Computed values

* Al3In2As5 in I-4m2: PBEsol mean atomic volume 24.8 Å^3/atom